hexagonal VGe2 (vanadium digermanide) (space group P6222) by AM05 → calculated bandgap 0.00 eV